Calculated properties

Calculations on gaseous ReCl with PBE0-D3(BJ) (remark: a ground state's spin is unsure) yield an energy of the septet relative to the quintet of -19.3 kJ/mol.